DFT results

## orthorhombic PbSi5 (space group #42), -2% strain applied along the [100] axis
AM05 results
electronic density of states near the Fermi level (within about 0.4 eV): 0.147 states/eV per atom

## monoclinic BaPbIn4O8 (space group #6)
LDA results
remark: doubtful: it includes the strain energy of another functional's geometry
formation energy: -1.81 eV per atom

## CaNb2In4 (space group I4/mmm)
r²SCAN results
volume: 22.3 A^3/atom

## orthorhombic GdScCu4 (space group #58)
HSE06 results
magnetic moment: 1.24 μ_B/atom